Computed values

According to Stillinger-Weber (force field), CdHg<sub>3</sub>S<sub>4</sub> in R3m (+2.4% uniaxial strain along [11-20]) has a cell volume per atom of 25.3 Å³ per atom. According to CHGNet 0.3.0 (machine-learned potential), Nb3Ni4 in I4/mmm (+0.75% biaxial strain in the (110) plane) has a cell volume per atom of 14.1 Å³ per atom. According to HSE06, Li<sub>6</sub>AsP in P-6m2 has a cell volume per atom of 15.1 Å³ per atom. At the PET-OMat-S (machine-learned potential) level, CsLaCdSe3 in Cmcm shows a cell volume per atom of 35.5 Å³ per atom.